crystal, space group, case, functional, remark, result
CaCu3O4, No. 223, "neutral Ca vacancy, cell size N_atoms = 32", r2SCAN+rVV10, -, electronic density of states near the Fermi level (within about 0.4 eV) 0.399 states/eV per atom
VZn7, No. 225, "Hf substituting for vanadium, substitution level 1/4", r2SCAN+rVV10, -, electronic density of states near the Fermi level (within about 0.4 eV) 0.388 states/eV per atom
ZrTi2C3, I4/mmm, "Si substituting for C (next to 2 Ti and 4 Zr), 1 in 15", BEEF-vdW, -, electronic density of states near the Fermi level (within about 0.4 eV) 0.179 states/eV per atom
L12 TiAl3, Pm-3m, "Li substituting for Al, 1 in 24", HISS, -, electronic density of states near the Fermi level (within about 0.4 eV) 0.380 states/eV per atom
Au2Ag, No. 141, "neutral Au self-interstitial, cell size N_atoms = 24", N12, -, electronic density of states near the Fermi level (within about 0.4 eV) 0.273 states/eV per atom
Hf4AuSnN2, P-6m2, "neutral Hf-on-Au antisite, 32-atom cell", HSE06, -, electronic density of states near the Fermi level (within about 0.4 eV) 0.343 states/eV per atom
Hf12Al3Sn, P4/mmm, "neutral Hf vacancy (site 1 of 5), 32-atom cell", r2SCAN, -, electronic density of states near the Fermi level (within about 0.4 eV) 0.794 states/eV per atom
Zr5NiSb3, No. 193, -, r2SCAN+SOC, -, electronic density of states near the Fermi level (within about 0.4 eV) 0.624 states/eV per atom
InGa2B2Sb5, No. 8, "neutral antisite Sb on the B sublattice (site 2 of 2), cell size N_atoms = 30", PBEsol, -, electronic density of states near the Fermi level (within about 0.4 eV) 0.190 states/eV per atom
Y4Bi3, No. 220, "Cd substituting for Bi, substitution level 1/12", HSE06, -, electronic density of states near the Fermi level (within about 0.4 eV) 0.813 states/eV per atom
Sc8C4N, No. 166, "Si substituting for C (site 2 of 2), 6.25% Si-doped", v2-sregTM, "doubtful: the average over energy may be far from the value at the Fermi level itself, and can even change the other way", electronic density of states near the Fermi level (within about 0.4 eV) 0.577 states/eV per atom
Ti6NiBi2, No. 157, -, HSEsol, -, electronic density of states near the Fermi level (within about 0.4 eV) 0.643 states/eV per atom
PtCu3, Pm-3m, "Cr substituting for Pt, 1 in 8", r2SCAN, "doubtful: the average over energy may be far from the value at the Fermi level itself, and can even change the other way", electronic density of states near the Fermi level (within about 0.4 eV) 0.423 states/eV per atom
Y2HfIr3, No. 123, "neutral Ir vacancy (12-fold site), cell size N_atoms = 24", r2SCAN, -, electronic density of states near the Fermi level (within about 0.4 eV) 0.526 states/eV per atom
Ca5SbP2, No. 69, "C substituting for P, substitution level 1/8", r2SCAN, -, electronic density of states near the Fermi level (within about 0.4 eV) 0.268 states/eV per atom
Sc7In, No. 225, "neutral Sc vacancy (next to 12 Sc), cell size N_atoms = 32", HSE06, -, electronic density of states near the Fermi level (within about 0.4 eV) 1.042 states/eV per atom
Ti2Fe2Co7Au, Cm, close pair, r2SCAN, doubtful, electronic density of states near the Fermi level (within about 0.4 eV) 0.910 states/eV per atom; spin polarization around the Fermi energy -52.01 %; net spin magnetization integrated over the cell 30.83 μB; maximum local spin moment 3.180 μB; pairwise interaction energy ΔE_int (positive = repulsive) -0.118 eV
MoNi2Cu, No. 123, "Zn substituting for Ni, substitution level 1/16", HISS, -, electronic density of states near the Fermi level (within about 0.4 eV) 0.431 states/eV per atom
ScZrSnC, No. 164, "neutral Sn vacancy, cell size N_atoms = 32", PBEsol, -, electronic density of states near the Fermi level (within about 0.4 eV) 0.430 states/eV per atom
Sc2Hf2Co3, No. 166, "Nb substituting for Sc, substitution level 1/8", HSE06, -, electronic density of states near the Fermi level (within about 0.4 eV) 0.266 states/eV per atom
GeSi3C, No. 166, -, LDA, -, electronic density of states near the Fermi level (within about 0.4 eV) 0.081 states/eV per atom
SrMnNiGe2, No. 119, -, optPBE-vdW, -, electronic density of states near the Fermi level (within about 0.4 eV) 0.644 states/eV per atom; spin polarization around the Fermi energy 9.17 %; maximum local spin moment 2.996 μB
VNi7, No. 38, -, LDA (VWN), -, electronic density of states near the Fermi level (within about 0.4 eV) 1.576 states/eV per atom
CsYbS2, No. 194, "Se substituting for S, substitution level 1/16", HSE06, -, electronic density of states near the Fermi level (within about 0.4 eV) 0.600 states/eV per atom